r²SCAN+rVV10 predicts that a free-standing (-111) film of 6 cation layers cut from monoclinic (P21/c) Hf0.5Zr0.5O2 (Hf and Zr in alternate planes, bare, doped with 2 Sm for Hf and 1 O vacancy per 44 Å² cell, dopants in the second cation layer) (remark: not checked against measurements; includes a move of the O vacancy to the surface) has an E_sol, Sm from bixbyite Sm2O3, monoclinic HfO2 given off of 0.259 eV per Sm and a vacuum-level step change ΔΔE_vac (doped minus undoped, dopant side minus opposite side) of -0.24 eV.
PBE0-D3(BJ)/SMD//B3LYP-D4 predicts that Al-O bond breaking by HF2⁻(aq) in Al2O3 modeled as an AlF2(H2O)-OAl(OH)2(H2O) cluster (microsolvated by 3 extra waters, 1 mol/L etchant, metal binds the entering ligand first) (remark: this method missed its lab check; includes the metal's uptake of water; the metal may hold too few waters; forms with a further bridge, which can be much lower, were left out) has a Gibbs free energy of association of the separated reactants into the reactant complex at 25 °C of -27.1 kJ mol⁻¹ and a relative Gibbs free energy of TS1 (Al-F bond forming and 2 H transfers, 25 °C, separated reactants set to zero) of 4.6 kJ mol⁻¹.